| Formula | Symmetry | Case | Theory | Remark | Result |
|---|---|---|---|---|---|
| clean (10-10) surface of wurtzite ZnO | - | O atom (in C9H21O3Ti; bonded to C and Ti, and to Zn of the surface; one of 2 alike) of the adsorbed product of the step Ti(OiPr)4 → Ti(OiPr)3* + OiPr*, adsorbed at an areal density of 0.75/nm² | PBEsol ΔSCF on r2SCAN+rVV10 geometries | its lab check passed, but had no case like this; the product may have lower forms | O 1s core-level binding energy (CLBE, from the surface's pre-adsorption vacuum level, aligned to one measured peak) 536.57 eV; oxygen 1s core-electron binding energy shift (ΔCEBE) from the same level in the substrate 0.95 eV |
| Si(OEt)4 adsorbed on bare Cu2O(111) | - | coverage 0.81 × 10¹⁴ cm⁻², molecular state | ωB97M-V//r2SCAN+rVV10 | not checked against measurements | adsorption energy (negative if bound) -2.68 eV |
| bixbyite In<sub>2</sub>O<sub>3</sub> | Ia-3 | interstitial N (N<sub>i</sub>), overall spin moment 1 μB when the defect charge is +4, 0 μB when it is +3, metastable arrangement when it is +3 | HSE06 hybrid DFT | the same atoms are lower as another defect; such values missed their lab check | effective phonon frequency ħΩ for charge state +4 in the +4/+3 configuration coordinate diagram 31 meV; E<sub>rel</sub> (q = +3, from the q = +4 geometry) 1.79 eV; Huang-Rhys parameter for charge state +3, from the relaxed geometry of charge state +4 43; effective phonon frequency ħΩ for charge state +3 in the +4/+3 configuration coordinate diagram 40 meV |
| In-Ga-Zn oxide (amorphous, 1:3:2 metal atomic ratio) | - | O atom (bonded to 1 In, 1 Ga and 2 Zn; 2.54 Å from the defect) at an O vacancy with one H 3.9 Å away (charge -1; as H on metal; the missing O was bonded to 1 Ga and 3 Zn; the metals nearest to the vacant site are Ga at 1.6 Å, Zn at 1.6 Å, Ga at 2.0 Å, Ga at 3.2 Å and Ga at 3.3 Å) | r2SCAN meta-GGA | not checked against measurements; a learned potential made the glass; it may ionize in a larger cell; metals trap two of the electrons, and in HSE06 such forms are almost never as stable as charge +1; without the cell's charged background, about 0.2 eV higher per unit of positive charge; with the core hole its sign may differ | initial-state ΔBE(O 1s) vs. the O mean in the defect-free film -0.03 eV; defect-induced initial-state shift in the O 1s binding energy of the same atom 0.11 eV |
| amorphous indium-zinc oxide (1:5 In:Zn) | - | Zn atom (bonded to 4 O; 2.93 Å from the defect) at interstitial H (charge +1; as a hydroxyl; nearest metals Zn at 2.2 Å, Zn at 2.4 Å, Zn at 2.6 Å, Zn at 2.7 Å and In at 2.8 Å) | r2SCAN meta-GGA | not checked against measurements; a learned potential made the glass; without the cell's charged background, about 0.2 eV higher per unit of positive charge; with the core hole its sign may differ | initial-state ΔBE(Zn 1s) vs. the Zn mean in the defect-free film -0.17 eV; defect-induced initial-state shift in the Zn 1s binding energy of the same atom -0.11 eV |
| amorphous indium-gallium oxide (1:2 In:Ga) | - | O atom (bonded to 2 In and 1 Ga; 3.95 Å from the defect) at interstitial H (charge -1; as a hydroxyl; nearest metals In at 2.5 Å, In at 2.5 Å, In at 2.5 Å, Ga at 2.9 Å and Ga at 3.1 Å) | r2SCAN meta-GGA | not checked against measurements; a learned potential made the glass; metals trap two of the electrons, and in HSE06 such forms are almost never as stable as charge +1; includes a lasting rearrangement of the glass; without the cell's charged background, about 0.2 eV higher per unit of positive charge; with the core hole its sign may differ | initial-state ΔBE(O 1s) vs. the O mean in the defect-free film 0.00 eV; defect-induced initial-state shift in the O 1s binding energy of the same atom 0.13 eV |
| hexagonal Re | P6<sub>3</sub>/mmc | freestanding 0.67-nm-thick (0001)-oriented thin film, number of atomic layers: 3, T: 300 K, transport axis: [11-20] | r2SCAN meta-GGA | not checked against measurements | ballistic conductance per unit width at E − E<sub>F</sub> = -0.2 eV 13.6 G₀/nm; ballistic conductance per unit width at E − E<sub>F</sub> = -0.1 eV 14.6 G₀/nm; ballistic conductance per unit width at E − E<sub>F</sub> = +0.1 eV 14.2 G₀/nm; ballistic conductance per unit width at E − E<sub>F</sub> = +0.2 eV 12.7 G₀/nm |
| cubic GaP | - | P-on-Ga antisite (P<sub>Ga</sub>), total magnetic moment 0 μB for q = +2 and 1 μB for q = +1 | r2SCAN meta-GGA | - | mass-weighted displacement ΔQ between charge states +2 and +1 2.59 amu^½ Å; maximum atomic displacement between charge states +2 and +1 0.25 Å |
| substrate-free HfO<sub>2</sub> film 6 cation layers thick, cut parallel to the (100) plane of the cubic Fm-3m crystal | - | 1 H<sub>2</sub>O adsorbed on each surface per 25 Å² cell | HSE06 on r2SCAN+rVV10 geometries | the same calculation in r2SCAN+rVV10 missed its lab check; the film left that phase as it relaxed, and what it became depends on the search; the bare film was held to its symmetry | E<sub>ads</sub> per H<sub>2</sub>O on the clean slab (negative if exothermic) -4.222 eV |
| V_O near the HfO<sub>2</sub>/GaN(0001) interface | - | 1.5 Å inside the a-HfO<sub>2</sub> layer, measured from interface 2 with the N-face (000-1) of GaN, site bonded to 3 Hf atoms | HISS | one site in one model; the defect moves or rebonds away from this site; the same calculation in HSE06 missed its lab check | energy of the +1/0 transition level relative to the valence-band edge of GaN 2.72 eV |
| beta-CSi | - | Co at the C position (Co<sub>C</sub>), 1×10²⁰ defects per cm³, +2 charge state, spin 1/2, Co relaxed to an interstitial-like position next to its vacated site, excluding scattering by free carriers | r2SCAN + T-matrix and Boltzmann transport | this method missed its lab check on dopants that give free carriers; leaves out scattering by the defect's spin or reorientation; may not be converged in the phonon mesh; rough, as a distortion around the defect is nearly unstable | κ<sub>lat</sub> at 300 K with the defects modeled as pure mass disorder 267 W/m-K |
| Si(NH<sub>2</sub>)<sub>3</sub>-NH<sub>2</sub> + H<sub>3</sub>O⁺ acid hydrolysis reaction in water (Si–N cleavage, silicon nitride cluster model) | - | extra explicit waters: 4, etchant: 1 M, mechanism: associative | r2SCAN-D4/SMD//B3LYP-D4 | this method missed its lab check; in ωB97M-V/SMD it lies below a neighboring minimum, so is no barrier from that side | TS2 free energy referenced to the free reactants (H-transfer step, T = 25 °C) -36.9 kJ/mol; ΔG(separated reactants → TS3) at 25 °C with 2 H transfers in TS3 -35.2 kJ/mol |
| trigonal Al<sub>3</sub>Pd<sub>2</sub> | P-3m1 | interstitial N (N<sub>i</sub>), after kicking one palladium atom out of its site | r2SCAN meta-GGA | - | distance of the N defect from the nearest ideal Pd lattice position 1.40 Å |
| first transition state in the aqueous cleavage of the Si-O bond of Si(OH)-O at a corner of the cube Si8O12, whose other corners bear H (a cluster model of SiO2) by F⁻ | - | 3 further explicit waters, etchant at 1 mol/L, associative path; at this point: Si-F forms | B3LYP-D4/C-PCM | - | Si–O distance to the leaving group 1.638 Å; modulus of the imaginary frequency ω<sub>i</sub> 174 cm^-1; length of the forming Si–F bond 2.220 Å; entering group–reaction centre–leaving group angle 83 degrees |
| hexagonal AlCTa<sub>2</sub> | P6<sub>3</sub>/mmc | vacancy-mediated migration of Na, substituting for Al, as a complex with a vacant Al site | RPBE on r2SCAN geometries | not checked against measurements; activation energies built on it missed their lab check | in-plane migration barrier, (001) plane 0.80 eV; maximum saddle-point energy of the dopant-moving jumps, with the lowest dopant–vacancy pair as zero 0.68 eV |
| wurtzite-type ZnO containing 8.33 at.% substitutional selenium on an anion basis | - | fully relaxed Zn<sub>48</sub>O<sub>44</sub>Se<sub>4</sub> supercell | HSE06 on r2SCAN+rVV10 geometries | this method missed its lab check | calculated band gap E<sub>g</sub> (counting any defect levels) 2.28 eV |